DFT results

Task: estimate the HISS result for a sheet of HfTiS4 in C2/m (4 layers).
Answer: E_vac − E_VBM 7.0 eV